First-principles data

DFT-PBE gives Hg2CdTe3 (C2) (under biaxial strain of +2.4% in the (001) plane, other dimensions fixed) a theoretical Eg (direct) of 0.806 eV.
DFT-PBE gives Hf2Sn3O10 (Cmmm) a cell volume per atom of 13 Å³ per atom.
rVV10 predicts that a nanosheet of molybdenum diselenide (MoSe2) has a theoretical band-gap energy of 1.4 eV.
DFT (r2SCAN) gives In2GaAlO6 (Cm) (under biaxial strain of -3.6% in the (100) plane, other dimensions fixed) a nearest-neighbor distance averaged over all atoms of 1.887 angstrom, a shortest Al–neighbor distance in the first coordination shell of 1.724 angstrom and a longest Al bond length in the first coordination shell of 1.817 angstrom.
DFT (r2SCAN) predicts that SnPbCd2Zn4Te8 (Pm) (+2.4% (010) biaxial strain) has a theoretical band-gap energy of 1.1 eV.
DFT-PBEsol gives Cu2FCl (P4/mmm) a wavenumber of the lowest-lying optical phonon at the Brillouin zone centre (negative if imaginary) of -93.72 1/cm.
DFT-PBE predicts that ordered Hf0.2Zr0.8O2 (I4/m) (remark: without LO-TO splitting) has a highest Γ-point phonon frequency of 639 1/cm.
DFT-PBEsol predicts that alpha-BiB3O6 (C2) (-2.4% uniaxial strain along [001]) has an average transverse strain of -0.207 %.